DFT results

monoclinic LiNi3AlO5 (lithium nickel aluminum oxide) in Cm by r²SCAN+U → formation energy -1.9 eV/atom